At the LAK on r2SCAN geometries level, an O atom (bonded to 3 In and 1 Ga at 1.78 to 2.43 Å) in low-density amorphous InGaZnO4 (5.53 g/cm³) (defect-free, quenched sample 3) (remark: such values missed their lab check; a learned potential made the glass) shows a ¹⁷O quadrupolar coupling constant C_Q of -3.32 MHz.